Q: What does MACE-MPA-0 (machine-learned potential) give for Au$_{2}$CdMnCl$_{6}$ (R3) (remark: doubtful: it relaxed to a cell whose proportions differ from the given one's by over 8%; without LO-TO splitting)?
A: The ω$_{max}$(Γ) is 236 1/cm.

Task: estimate the PW91 result for Au$_{5}$Sb (R32) (remark: without LO-TO splitting).
Answer: ω$_{max}$(Γ) 144 1/cm

Q: What does PET-MAD-S 1.6 (machine-learned potential) give for CuPt-ordered GaAlAs2 (R3m) (remark: without LO-TO splitting)?
A: The ω$_{max}$(Γ) is 362 1/cm.

Task: estimate the PBE result for GaBP$_{2}$ (P3m1) (uniaxially strained by +1% along [0001]) (remark: without LO-TO splitting).
Answer: ω$_{max}$(Γ) 683 1/cm

Q: What does PBE give for Au$_{2}$CdGeSe$_{4}$ (I$\bar{4}$2m) (remark: without LO-TO splitting)?
A: The ω$_{max}$(Γ) is 230 1/cm.

Task: estimate the PBE result for InAlO$_{3}$ (R3m) (uniaxially strained by +1.6% along [0001]) (remark: without LO-TO splitting).
Answer: ω$_{max}$(Γ) 612 1/cm

Task: estimate the SevenNet-l3i5 (machine-learned potential) result for GaTaO$_{4}$ (Cmc2$_{1}$) (remark: without LO-TO splitting).
Answer: ω$_{max}$(Γ) 939 1/cm

Q: What does GFN1-xTB (tight binding) give for ordered InP$_{0.5}$As$_{0.5}$ (P$\bar{4}$m2) (remark: without LO-TO splitting)?
A: The ω$_{max}$(Γ) is 326 1/cm.

Q: What does PET-OMat-S (machine-learned potential) give for Co$_{4}$HfVSi$_{4}$ (Cmmm) (remark: without LO-TO splitting)?
A: The ω$_{max}$(Γ) is 530 1/cm.

Q: What does PET-MAD-S 1.6+D3(BJ) (machine-learned potential) give for ScInN2 (R-3m) (remark: without LO-TO splitting)?
A: The ω$_{max}$(Γ) is 617 1/cm.

Q: What does PBEsol+D3(BJ) give for PbSe (F-43m) (remark: without LO-TO splitting)?
A: The ω$_{max}$(Γ) is 123 1/cm.
Experiment gives PbSe (NaCl type, Fm-3m) a zone-centre TO phonon of 44 cm⁻¹ (77 K).

Task: estimate the PBE result for Ga$_{2}$AlP$_{2}$As (P3m1) (remark: without LO-TO splitting).
Answer: ω$_{max}$(Γ) 423 1/cm

Q: What does PET-OMat-S (machine-learned potential) give for Mg$_{3}$PbS$_{4}$ (Pm$\bar{3}$m) (remark: without LO-TO splitting)?
A: The ω$_{max}$(Γ) is 250 1/cm.

Task: estimate the MACE-MPA-0 (machine-learned potential) result for GaAlCO (P3m1) (+3.6% uniaxial strain along [0001]) (remark: doubtful: it relaxed to a cell whose proportions differ from the given one's by over 8%; without LO-TO splitting).
Answer: ω$_{max}$(Γ) 652 1/cm

Q: What does PET-OMAD-S (machine-learned potential) give for Sn2GeSi (R3m) (remark: without LO-TO splitting)?
A: The ω$_{max}$(Γ) is 322 1/cm.

Task: estimate the PBEsol result for Al3NO3 (R-3m) (+2% uniaxial strain along [0001]) (remark: without LO-TO splitting).
Answer: ω$_{max}$(Γ) 829 1/cm